Simulation summary

When the (11-20) Cs2PdTeO6 surface (space group P-3m1) (slab thickness = 6.4 Å) is calculated with HSE, the electron affinity is 2.91 eV.